First-principles data

Crystal & System & Method & Remark & Change in atomic-sphere s occupancy Δn$_{s}$ (same atom, with the defect minus without) \\
\hline
amorphous ternary oxide containing indium and zinc in a mole ratio of 1 to 5 & Zn atom (with a share of the trapped electrons; neighbours O at 1.95, 1.95 and 2.03 Å; nearest metal Zn at 2.69 Å; 2.57 Å from the defect) at interstitial H (charge -1; as a hydroxyl; nearest metals Zn at 2.4 Å, Zn at 2.6 Å, Zn at 2.7 Å, Zn at 2.9 Å and Zn at 3.0 Å) & r2SCAN meta-GGA & a learned potential made the glass; it may ionize in a larger cell; metals trap two of the electrons, and in HSE06 such forms are almost never as stable as charge +1 & 0.06 \\
amorphous ternary oxide containing gallium and zinc in a mole ratio of 1 to 2 & Zn atom (with a share of the trapped electrons; neighbours O at 1.94, 2.00 and 2.09 Å; nearest metal Ga at 2.40 Å; 4.02 Å from the defect) at interstitial H (charge -1; as a hydroxyl; nearest metals Zn at 2.2 Å, Zn at 2.4 Å, Zn at 2.5 Å, Zn at 2.6 Å and Zn at 2.7 Å) & r2SCAN meta-GGA & a learned potential made the glass; metals trap two of the electrons, and in HSE06 such forms are almost never as stable as charge +1; includes a lasting rearrangement of the glass & 0.11 \\
In-Ga-Zn oxide (amorphous, 1:3:2 metal atomic ratio) & Ga atom (with a share of the trapped electrons; neighbours O at 1.88, 1.88 and 1.90 Å; nearest metal Zn at 2.49 Å; 1.61 Å from the defect) at an O vacancy with one H 3.6 Å away (charge -1; as H on metal; the missing O was bonded to 1 Ga and 3 Zn; the metals nearest to the vacant site are Zn at 1.2 Å, Ga at 1.6 Å, Zn at 2.4 Å, Ga at 3.0 Å and Ga at 3.5 Å) & r2SCAN meta-GGA & a learned potential made the glass; metals trap two of the electrons, and in HSE06 such forms are almost never as stable as charge +1 & 0.07 \\
amorphous In-Ga-Zn oxide (In:Ga:Zn = 3:2:1) & Ga atom (with a share of the trapped electrons; neighbours O at 1.88, 1.91 and 1.93 Å; nearest metal In at 2.96 Å; 1.59 Å from the defect) at an O vacancy (charge 0; the missing O was bonded to 3 In and 1 Ga; nearest metals Ga at 1.6 Å, In at 2.0 Å, In at 2.6 Å, In at 2.6 Å and In at 3.6 Å) & r2SCAN meta-GGA & a learned potential made the glass & 0.09 \\